At the rev-vdW-DF2//r2SCAN+rVV10 level, the reaction NH2* + aniline → NHPh* + NH3 (surface group's replacement) on NH₂-covered α-cristobalite SiO₂(101) (coverage 4.9 nm⁻²) (simulation cell of area 1.63 nm²) (remark: not checked against measurements; the surface is metastable, as it has a lower form) shows an adsorption energy before reaction (negative if bound) of -0.68 eV, a reaction energy (from the separated reactants to the separated products) of -0.22 eV, a reaction energy (from the separated reactants to the adsorbed products, before desorption) of -0.64 eV and a desorption energy of the gaseous product of 0.42 eV.

According to scalar-relativistic MP2, the iron–silver neutral-atom pair in isolation (energy: CM frame, scattering: classical, potential: repulsive part, state: lowest found) (remark: not checked against measurements; less sure, as one determinant describes the pair poorly) has a momentum-transfer cross section (at 100 eV) of 4.05 Å², a momentum-transfer cross section (at 300 eV) of 2.51 Å², a momentum-transfer cross section (at 1000 eV) of 1.39 Å² and a momentum-transfer cross section (at 3000 eV) of 0.755 Å².

According to r2SCAN-D4//ωB97X-D3(BJ), the reaction CF₃CH=CF₂(g) → CF₃CHCF(g) + F(g) (parent molecule: 1,1,3,3,3-pentafluoropropene) (remark: not checked against measurements) has a bond dissociation energy at 0 K of 5.37 eV.

According to r²SCAN, the 96 O atoms in amorphous In-Ga-Zn-O (In:Ga:Zn = 4:2:3) (quenched structure 4, no defects) (remark: not checked against measurements; a learned potential made the glass) has a mean initial-state O 1s binding-energy shift (of the 8 bonded to 2 In and 1 Ga, relative to the mean of all) of 0.05 eV, a mean initial-state O 1s binding-energy shift (of the 5 bonded to 2 In and 2 Ga, relative to the mean of all) of 0.28 eV, a mean initial-state O 1s binding-energy shift (of the 7 bonded to 2 In, 1 Ga and 1 Zn, relative to the mean of all) of -0.03 eV, a mean initial-state O 1s binding-energy shift (of the 3 bonded to 2 In and 1 Zn, relative to the mean of all) of -0.54 eV, a mean initial-state O 1s binding-energy shift (of the 15 bonded to 2 In and 2 Zn, relative to the mean of all) of 0.02 eV and a mean initial-state O 1s binding-energy shift (of the 3 bonded to 3 In, relative to the mean of all) of -0.33 eV.

According to PBEsol, the Σ19 (331) twin boundary in B20 CoSi (remark: not checked against measurements; the boundary was relaxed in a higher electronic state) has a work of separation of 3.96 J/m².

According to rev-vdW-DF2, AlMe2Cl adsorbed on Cu(100), with half a layer of Cl in fourfold hollows (c(2×2)) (adsorbed as the whole molecule, 0.99 per square nanometre) (remark: not checked against measurements; counts from the monomer, though the vapour can be largely dimers) has an adsorption energy (negative if bound) of -0.51 eV.

At the r2SCAN+rVV10 level, adsorbed F₂ on the hydroxylated (-111) surface of monoclinic ZrO₂, with 4.5 bridging OH groups per nm² (coverage 0.75 per nm², reacted: split into 2 × F (on Zr), 1 F-F bond opened) shows a nonlocal dispersion term of the adsorption energy of -0.14 eV.

At the detailed balance with unit sticking on optB88-vdW//rev-vdW-DF2 level, Ir(CH₂CHCH₂)(CO)₃* on Al/Ir-terminated IrAl(110) (remark: the same calculation in rev-vdW-DF2 missed its lab check on binding energies; some starts fell apart, so it may be short-lived) shows a log10 of the desorption rate constant in s⁻¹ (200 °C) of -16.7, a log10 of the desorption rate constant in s⁻¹ (300 °C) of -10.3 and a log10 of the desorption rate constant in s⁻¹ (400 °C) of -5.9.

According to rev-vdW-DF2, the reaction of adsorbed Mo(NH₃)Cl₂ to form adsorbed Mo(HCl)(NH₂)Cl at the molybdenum/nitrogen-terminated (001) face of beta-phase Mo₂N has a N-H distance in the transition state (breaking bond) of 1.97 Å, a Cl-H distance in the transition state (forming bond) of 1.32 Å, a magnitude of the transition state's imaginary frequency (rigid slab) of 236 cm-1, a net Bader charge on the adsorbate in the transition state of -0.43 e and a zero-point correction to the forward barrier of -0.16 eV.

At the PBEsol + transition-state theory with r2SCAN vibrations level, the Si self-interstitial in Pd₂Si (P-62m) (remark: the same calculation in r2SCAN missed its lab check on diffusion in compounds; the vibrations may not be converged with the k-points; a lower path may exist; the crystal distorts easily, so it may depend on the cell; may be far off, as the crystal is nearly unstable; an unusually large prefactor, for which the harmonic approximation is untested) shows a log10 of the defect's own diffusion coefficient in cm²/s at 300 °C (in the basal plane) of -25.6.

According to ωB97M-V//ωB97X-D3(BJ), O⁺ loss from the rearranged gas-phase MnOCl⁺ ion to give MnCl (remark: not checked against measurements; unsure, as CCSD(T) disagrees; a ground state's spin is unsure) has a dissociation energy at 0 K of 7.94 eV.

According to HSE06 + Boltzmann transport with a constant mean free path, Mo₃B₂ (P4/mbm) (r2SCAN-optimized geometry) (remark: the same calculation in r2SCAN missed its lab check) has an ordinary weak-field Hall coefficient at 295 K (negative if electron-like) (field along a) of -1.01 ×10⁻¹⁰ m³/C, an ordinary weak-field Hall coefficient at 295 K (negative if electron-like) (field along c) of -1.08 ×10⁻¹⁰ m³/C and an ordinary weak-field Hall coefficient at 295 K (negative if electron-like) (averaged over directions) of -1.03 ×10⁻¹⁰ m³/C.

According to detailed balance with unit sticking on rev-vdW-DF2, AlH(N(CH3)2)2 adsorbed on Al/Ni-terminated NiAl(110) (remark: this method missed its lab check on binding energies) has a log10 of the desorption rate constant in s⁻¹ (200 °C) of -8.1, a log10 of the desorption rate constant in s⁻¹ (300 °C) of -3.3 and a log10 of the desorption rate constant in s⁻¹ (400 °C) of 0.0.

At the r²SCAN level, a Zn atom (bonded to 4 O; 2.55 Å from the defect) at an O vacancy holding two H (charge +2; as one H on metal and a hydroxyl; the missing O was bonded to 2 In and 1 Ga; nearest metals Ga at 1.7 Å, In at 2.1 Å, Zn at 3.2 Å, In at 3.3 Å and Zn at 3.4 Å) in amorphous In-Ga-Zn-O (In:Ga:Zn = 5:1:6) (remark: not checked against measurements; a learned potential made the glass; without the cell's charged background, about 0.2 eV higher per unit of positive charge; with the core hole its sign may differ) shows an initial-state Zn 1s binding-energy shift (relative to its element's mean in the defect-free film) of -0.08 eV and an initial-state Zn 1s binding-energy shift (relative to the same atom without the defect) of 0.04 eV.

At the HSE06-D3(BJ)//r2SCAN+rVV10 level, the etch step (*Si)SiH3 + H(g) → *Si• + SiH4(g) (H• breaking the last Si-Si back bond; once the site has reacted with 2 H2) on H-terminated Si(110) (one H per surface Si atom) (in-plane cell area of 1.25 nm²) (remark: its k-points omit Γ, so the gap may be too wide; may include the relief of strain in an etched pit) shows a computed gap of the thin slab with its surface states (after the step, with any gaseous product gone) of 1.45 eV, a highest occupied level of the slab (after the step, with any gaseous product gone, relative to vacuum) of -5.11 eV and a lowest unoccupied level of the slab (after the step, with any gaseous product gone, relative to vacuum) of -3.66 eV.

According to r2SCAN with semicore states, an O atom (bonded to 4 Zn at 1.95 to 2.03 Å) in amorphous InGaZnO4 of low density (4.75 g/cm³) (defect-free, quenched sample 2) (remark: such values missed their lab check; a learned potential made the glass) has a quadrupole coupling C_Q of ¹⁷O of 3.12 MHz.